{"compound": "rutile (titanium dioxide)", "system": "H at an interstitial site (H_i), charge 0, spin 1/2, about C1 symmetry, nucleus: Ti with 6 O at 1.88 to 2.02 Å, 2.83 Å from the atom with the most spin", "method": "HSE06", "remark": "hardly checked against measurements for such a metal; the orbital term is left out, and may be large", "axial ⁴⁷Ti hyperfine coupling b (A∥ = a + 2b) [MHz]": -1.50}
{"compound": "β-Si3N4", "space_group": "P63/m", "system": "Ti on Si's site, charge -1, spin 1/2, about Cs symmetry, nucleus: Ti with 4 N at 1.93 to 1.99 Å, part of the defect and with the most spin", "method": "DD-PBE0 on HSE06 geometries", "remark": "transition-metal guests' couplings missed their lab check; the orbital term is left out, and may be large", "axial ⁴⁷Ti hyperfine coupling b (A∥ = a + 2b) [MHz]": -15.3}